We ran r²SCAN on K₂BaSnI₆ (space group R3) (uniaxially strained by +0.8% along [112̄0]) (remark: without LO-TO splitting) and found that its highest Γ-point phonon frequency is 107 cm⁻¹.
We ran PBEsol on Li₂CdSnS₄ (space group I4̄2m) and found that its stiffness matrix element C13 is 32.04 GPa, its stiffness matrix element C33 is 45.39 GPa, its stiffness matrix element C44 is 20.14 GPa, its Poisson's ratio (Hill) is 0.326, its polycrystalline longitudinal elastic wave velocity vl is 4.207 km/s and its S-wave velocity of the polycrystalline material is 2.136 km/s.
When chalcopyrite BeGeN₂ is calculated with r²SCAN, the harmonic average of the effective mass of holes over crystal directions is 0.525 m0.
We ran vdW-DF2 on RhAl₄ (space group R3̄m) and found that its cell volume per atom is 16.6 Å³/atom.
We ran PBEsol on In₄B₃Sb₃As₄ (space group R3m) and found that its density of states N(E) averaged over approximately EF ± 0.4 eV is 0.316 states/eV per atom.
We ran HSE06+D3(BJ) on Ba2Ca2IBr7 (space group Cm) (on the lattice of Sr2Ca2IBr7) and found that its calculated lowest direct bandgap is 4.679 eV.
We ran HSE06 on In3AlP2Sb2 (space group P3m1) and found that its stiffness matrix element C44 is 23.02 GPa, its Poisson's ratio (Hill) is 0.286, its empirical-model Hv is 4.228 GPa, its polycrystalline longitudinal elastic wave velocity vl is 4.368 km/s, its S-wave velocity of the polycrystalline material is 2.391 km/s and its Debye temperature derived from elastic moduli is 259.3 K.
When PtAu2 (space group C2/m) (+2.4% uniaxial strain along [100]) is calculated with HSEsol, the cell volume per atom is 16.2 Å³/atom.